DFT results

tetragonal WHfO₄ in P4/mmm, no. 123; LDA; near-Fermi-level density of states (DOS, window half-width ≈ 0.2 eV) 0.680 states/eV per atom
Janus PtSSe in P3m1, sheet, 5 layers; PBE+D3(BJ) (remark: doubtful); near-Fermi-level density of states (DOS, window half-width ≈ 0.2 eV) 0.165 states/eV per atom
tetragonal RuNi in P4/mmm, no. 123, (110) surface, 9.0 Å film; r2SCAN; near-Fermi-level density of states (DOS, window half-width ≈ 0.2 eV) 1.407 states/eV per atom
tetragonal Mo₂Ta₂CN in I-4m2, no. 119, (100) surface, 6.5 Å film; r2SCAN; near-Fermi-level density of states (DOS, window half-width ≈ 0.2 eV) 0.686 states/eV per atom
cubic Mo in Im-3m, no. 229; LDA; near-Fermi-level density of states (DOS, window half-width ≈ 0.2 eV) 0.598 states/eV per atom; mean Fermi velocity ⟨vF⟩ 7.952 10⁵ m/s
2H-TaS₂ in P6₃/mmc, no. 194, two-dimensional crystal, 3 layers; WC; near-Fermi-level density of states (DOS, window half-width ≈ 0.2 eV) 0.747 states/eV per atom
rock-salt NiH, (110) surface, 21.1 Å film; revPBE (remark: doubtful); near-Fermi-level density of states (DOS, window half-width ≈ 0.2 eV) 0.521 states/eV per atom
orthorhombic Al₃TaTi₂ in Pmmm, no. 47; PBEsol; near-Fermi-level density of states (DOS, window half-width ≈ 0.2 eV) 0.640 states/eV per atom; Voigt–Reuss–Hill shear modulus 76.71 GPa; Hill Young's modulus EH 193.7 GPa